Calculated properties

At the PBEsol on r2SCAN geometries level, Fe migration by the interstitial mechanism in TiAlN2 in I41/amd (an ordered alloy) shows a m_Fe, lowest-energy state of 0 μB. According to PBEsol on r2SCAN geometries, Fe diffusing interstitially in MoP in P-6m2 has a m_Fe, lowest-energy state of 0 μB.